First-principles data

Crystal  Space group  System  Method  Remark  Result
Si₃N₄/Al₀.₂₅Ga₀.₇₅N (polar faces)  -  N atom (bonded to 3 Si at 1.68 to 1.82 Å; 2.8 Å from the defect's centre; 5.1 Å into the amorphous Si3N4 from the interface at the metal face (0001) of Al0.25Ga0.75N) at an N dangling bond (backed by two Si) (charge -1; 3.2 Å into the amorphous Si3N4 from the interface at the metal face (0001) of Al0.25Ga0.75N) in a stack  r2SCAN ΔSCF on HSE06 geometries  atoms' shifts narrowly missed their lab check; one small model of the interface; the defect has rebonded away from its first site  N 1s chemical shift relative to the same atom in the absence of the defect -0.30 eV
the Σ3 (110)/(114)[1-10] asymmetric tilt grain boundary in fcc Ag  -  -  r²SCAN  not checked against measurements  separation work with plain, relaxed crystal surfaces as the final state 1.88 J/m2; bulk cleavage energy on the grain boundary planes 2.16 J/m2
OH-terminated amorphous Al₂O₃ (7.2 OH nm⁻²)  -  reaction O-H* + B2H6 → O-B2H5* + H2, supercell area of 1.11 nm²  rev-vdW-DF2//r2SCAN+rVV10  r2SCAN+rVV10 missed its lab check on barriers; a higher saddle may lie on the way; includes a surface proton's move; one patch of a glass that a learned potential made; other bonds change too; the slab has a lower form  transition-state energy relative to the adsorbed state 0.76 eV
hydroxylated wurtzite ZnO(0001), with 5.6 bridging OH per nm², after replacing 1.8 OH per nm² by F  -  1.08 nm² cell  RPBE//r2SCAN+rVV10  the polar slab has an unscreened field  change in vacuum level on surface modification, aligned to the potential in the slab interior 0.78 eV
amorphous indium gallium zinc oxide with an atomic ratio of In:Ga:Zn = 2:3:1  -  O atom (bonded to 3 Ga; 2.68 Å from the defect) at interstitial H (charge +1; as a hydroxyl; nearest metals Ga at 2.6 Å, Zn at 2.6 Å, Ga at 2.6 Å, Ga at 2.9 Å and Ga at 3.3 Å)  HSE06 on r2SCAN geometries  such values missed their lab check; a learned potential made the glass  ¹⁷O QCC (C_Q) 5.83 MHz
a-InZnO (In:Zn = 5:1)  -  In atom (bonded to 4 O and 1 H; to 5 O without the defect; 1.97 Å from the defect) at an O vacancy holding two H (charge +2; as one H on metal and a hydroxyl; the missing O was bonded to 3 In; nearest metals In at 2.1 Å, In at 2.1 Å, In at 2.3 Å, In at 3.4 Å and In at 3.6 Å)  r²SCAN  such values missed their lab check, which had only other elements; a learned potential made the glass; includes a lasting rearrangement of the glass  C_Q(¹¹⁵In) 152 MHz; quadrupolar asymmetry 0.73
Ga₂O₃ in the amorphous phase  -  O atom (bonded to 3 Ga; 3.43 Å from the defect) at an O vacancy (charge +2; the missing O was bonded to 3 Ga; nearest metals Ga at 2.6 Å, Ga at 2.8 Å, Ga at 2.8 Å, Ga at 3.0 Å and Ga at 3.2 Å)  r²SCAN  not checked against measurements; a learned potential made the glass; without the cell's charged background, about 0.2 eV higher per unit of positive charge; with the core hole its sign may differ  ΔEB(O 1s, initial state) with respect to the pristine-film O average 0.82 eV; O 1s binding energy shift without final-state effects, relative to the same atom in the absence of the defect 0.08 eV
a-SiO₂ surface model carrying 1.4 free OH per square nanometre  -  one impact of a neutral 15 eV Ar atom, incident along the normal, aimed at a point 0.1 Å from the highest Si atom, on a line that passes 1.28 Å from O at the top and 1.96 Å from H 0.1 Å above the top, slab at 0 K  r2SCAN molecular dynamics  not checked against measurements; one trajectory, not a mean; a learned potential made the glass  kinetic energy of the scattered Ar 2.55 eV; ratio of outgoing to incoming kinetic energy for scattered argon 17.0 %; polar emission angle of reflected argon, measured from the target normal 33 degrees; angle through which the reflected Ar projectile is deflected from its original direction 147 degrees
Mo interstitial in a-Zr₂Al₂O₇  -  charge state +3, averaged over cells  r²SCAN  a learned potential made the glass; a saddle is unconfirmed  Q_Bader(Mo) at the saddle point of the migration path 1.77 e; N↑ − N↓ at the saddle point of migration 3 μB; first-neighbor distance of Mo at the saddle point for migration 1.96 Å; E_strain of the glass (transition state of migration) 8.08 eV
SiH₃N(CH₃)₂(a) → SiH₂N(CH₃)₂(a) + H(a) on CoSi(100)-Co/Si  -  -  harmonic transition-state theory on RPBE//rev-vdW-DF2  it probably has a faster way to split  log10(kf/s⁻¹) at 200 °C 12.7; log10(kf/s⁻¹) at 300 °C 12.8; log10(kf/s⁻¹) at 400 °C 12.9; log10 of the reverse reaction rate per site in s⁻¹ at unit coverages and 300 °C 11.6; log10 of the reactive uptake coefficient per gas-surface collision at T = 300 °C 0.0
Si–O bond cleavage by aqueous OH⁻ at Si(OH)₂-O in the Si(OH)₂O(SiH₂O) ring (a cluster model of strained SiO₂)  -  3 extra explicit H2O, [etchant] = 1 M, associative pathway  ωB97M-V/C-PCM//B3LYP-D4  this method missed its lab check  relative Gibbs energy of the pre-reactive complex (25 °C, separated reactants as zero) -34.2 kJ/mol; ΔG(INT1, adduct) at 25 °C relative to separated reactants 7.8 kJ/mol; TS2 free energy referenced to the free reactants (H-transfer step, T = 25 °C) 11.2 kJ/mol; G(INT2, adduct) − G(separated reactants) at 25 °C 5.8 kJ/mol; Gibbs free energy of the third intermediate (adduct) relative to the separated reactants at 25 °C -58.5 kJ/mol; TS4 Gibbs energy ΔG referenced to the separate reactants at 25 °C (Si–O bond rupture) -56.4 kJ/mol
gaseous SnF4(thf)  -  name: tetrafluoro(tetrahydrofuran)tin  binary-encounter-Bethe (BEB) theory on Hartree-Fock orbitals with an ωB97M-V threshold  not checked against measurements  total ionization cross section at an incident electron energy of 100 eV 16.3 Å²; total ionization cross section at an incident electron energy of 200 eV 14.2 Å²; total ionization cross section at an incident electron energy of 500 eV 9.02 Å²; total ionization cross section at an incident electron energy of 1000 eV 5.64 Å²
Cl_O in amorphous In-Ga-Zn-O (In:Ga:Zn = 1:3:2)  -  O site with d(O–Ga) = 1.82 Å and d(O–Zn) = 1.99, 2.00, 2.02 Å in the defect-free cell, εF at CBM, μ = ½E(Cl₂) and ½E(O₂)  HISS  a learned potential made the glass; not checked against measurements; one site in one model  defect formation energy, q = +1 3.16 eV
Al1 Rh1  Pm-3m  free-standing (110) slab, 1.05 nm thick,, slab of 5 atomic layers, ordered Cl adlayer (8 atoms/nm²) on the top surface  r²SCAN  -  density of states at the Fermi energy per conductor atom 0.282 states/(eV atom)
amorphous HfO2 with 6.7 OH per nm², carrying the product of Ru(dmbd)(CO)3 → Ru(dmbd)(CO)2* + CO  -  H2 adsorbed, 1.19 nm² cell  transition-state theory on HSE06-D3(BJ)//r2SCAN+rVV10  not checked against measurements; one patch of a glass that a learned potential made; the precursor's own reaction is doubtful  base-10 logarithm of the rate constant for desorption of the intact molecule in s⁻¹ at 150 °C 12.9; base-10 logarithm of the rate constant for desorption of the intact molecule in s⁻¹ at 250 °C 12.9; base-10 logarithm of the rate constant for desorption of the intact molecule in s⁻¹ at 350 °C 12.9; base-10 logarithm of the rate constant for desorption of the intact molecule in s⁻¹ at 450 °C 12.9
amorphous InGaZnO4  -  O atom (bonded to 1 In and 2 Ga; 3.89 Å from the defect) at interstitial H (charge +1; as a hydroxyl; nearest metals Zn at 2.3 Å, Ga at 2.4 Å, Zn at 2.8 Å, In at 3.0 Å and Ga at 3.1 Å)  LAK on r2SCAN geometries  such values missed their lab check; a learned potential made the glass; the structure isn't a minimum in HSE06; includes a lasting rearrangement of the glass  ¹⁷O QCC (C_Q) 5.69 MHz
wurtzite Ga₀.₇₅Sc₀.₂₅N with 8.33% Al on the cation sublattice  -  σ = 0, single SQS configuration, Ga₃₂Sc₁₂Al₄N₄₈  DFT-LDA  the same calculation in HSE06 missed its lab check  theoretical band-gap energy (counting any defect levels) 2.73 eV
H₂ dissociation (H₂* → 2 H*) on Mo(321) with 5.4 preadsorbed SiCl per nm²  -  A = 1.11 nm²  harmonic transition-state theory on r2SCAN+rVV10//rev-vdW-DF2  the same calculation in rev-vdW-DF2 missed its lab check on clean surfaces' barriers; the layer is metastable  log10 of the reactive sticking probability at 300 °C, assuming no blocking by the layer 0.0
planar-constrained hexagonal h-AlN with 33.3% of the cations replaced by Gd  -  pinned to the wurtzite polymorph's (0001) surface mesh, biaxial in-plane strain of +1%, cation disorder from a single Al₃₂Gd₁₆N₄₈ SQS  GGA-PBEsol  the same calculation in HSE06 missed its lab check; 4f levels left out  theoretical band-gap energy (counting any defect levels) 1.29 eV
NH₂/OH/NH-terminated amorphous Si₂N₂O (1.7, 3.4 and 3.4 groups/nm², respectively)  -  reaction O-H* + AsH3 → O-AsH2* + H2, lateral cell area 1.18 nm², under 10 Pa of gas  transition-state theory on ωB97M-V//r2SCAN+rVV10  r2SCAN+rVV10 missed its lab check on sticking probabilities; its edge-sharing tetrahedra may be unusually reactive; one patch of a glass that a learned potential made; the slab has a lower form; with estimated vibrations  log10[k(250 °C)/s⁻¹] for the adsorbed precursor state reacting -13.7
Bi2 Cu1 Zr6  P-62m  r2SCAN-optimized geometry  r2SCAN+SOC + Boltzmann transport with a constant mean free path  the same calculation in r2SCAN missed its lab check; so anisotropic that a polycrystal's value can lie far from the mean  single-band carrier concentration at 295 K from the absolute value of the mean RH 0.575 ×10²² cm⁻³; carrier Hall mobility normalised to a mean free path of 1 nm at 295 K 5.55 cm²/Vs
Al(CH3CH(CH2)CH3)2(CH3) adsorbed on Al-terminated γ-TiAl(110)  -  -  rev-vdW-DF2  -  ΔZPE_ads 0.01 eV; total net Bader charge summed over the adsorbate atoms -0.80 e; ΔΦ_ads at an area of 1.83 nm² per adsorbate -0.19 eV; highest harmonic vibrational frequency of the adsorbate 3026 cm⁻¹
post-reaction complex of the abstraction NbF₅ + H → NbF₄ + HF in the gas phase  -  doublet state  PBE0-D3(BJ)//ωB97X-D3(BJ)  not checked against measurements  enthalpy relative to the separated reactants at 298 K -76.5 kJ/mol
reaction Si3H8* + Cl* → SiH3SiH2SiH2* + HCl* on Ni/Si-terminated NiSi(010) (axes b < a < c)  -  -  optB88-vdW//rev-vdW-DF2  not checked against measurements; an adsorbate has partly split  reaction energy with each species adsorbed separately 1.08 eV
β-Si₃N₄  -  lanthanum substitutional on silicon (La(Si)), chemical potentials referenced to the elemental phases  rev-vdW-DF2 with HSE06 band edges  not converged with the cell's size; not checked against measurements  formation energy (EF = Eg/2) 3.22 eV; thermodynamically stable charge state at EF = E_VBM + Eg/2 -1 e
nitrogen at the coincidence interface of iridium (111) with silicon-terminated 3C-SiC(111)  -  substitutional on Ir (0.4 Å from the interface plane, one solute per 0.77 nm²), 4:3 commensurate cells, misorientation 30°, SiC strains 1.9% and 1.9%  r²SCAN  not checked against measurements; an idealized interface, with no sites tried inside the SiC; the solute relaxes over 1 Å off that site  segregation energy relative to an interstitial site in bulk Ir (negative = favorable segregation) -0.88 eV
Ir  Fm-3m  molybdenum replacing iridium at the pure edge (1/2)⟨110⟩ dislocation, 1/2⟨110⟩(111) slip system, dislocation line along ⟨112⟩, one defect every 9.4 Å along the dislocation  r2SCAN on PBEsol geometries  this method missed its lab check in other metals  Eb to the dislocation, positive if attractive 0.44 eV
gas-phase DI channel e⁻ + RhOBr₂ → 2e⁻ + RhOBr⁺ + Br  -  -  B2GP-PLYP-D3(BJ)//ωB97X-D3(BJ)  not checked against measurements; a ground state's spin is unsure  thermodynamic threshold (T = 0 K) 12.38 eV
isolated neutral Si–Ag diatomic system  -  most stable electronic state found within the spin-unrestricted approach  scalar-relativistic r2SCAN  spin-contaminated, so the true ground state's may differ  2M_S at R = 0.8 Å 1
a stack of MoS2, MoS2 and WS2 (bottom to top) in AbA CaC AcA stacking  -  sites lettered from the bottom, anions in capitals, strained to a common lattice  optB86b-vdW  not checked against measurements  van der Waals gap between the facing atomic planes of layers 1 and 2 from the bottom 3.037 Å; van der Waals gap between the facing atomic planes of layers 2 and 3 from the bottom 3.068 Å
pristine W(110)  -  C atom (bonded to 3 H and N; one of 2 alike) of intact adsorbed 1,3-dimethylimidazol-2-ylidene, adsorbed at an areal density of 0.88/nm²  PBEsol ΔSCF on r2SCAN+rVV10 geometries  not checked against measurements  core-level C 1s binding-energy shift (relative to C bonded to 3 H and N in gaseous IMe, after adding the adsorbate-free surface's work function) -0.79 eV
gaseous Nb(OMe)  -  name: methoxoniobium  ωB97M-V//ωB97X-D3(BJ)  -  ground-state multiplicity 5